AlBP2 (P3m1, no. 156) by DFT (PBEsol) => directionally averaged hole effective mass (harmonic mean) 0.408 m_e
w-boron nitride (P63mc, no. 186), pressure: 10 GPa by GFN1-xTB (tight binding) => directionally averaged hole effective mass (harmonic mean) 0.973 m_e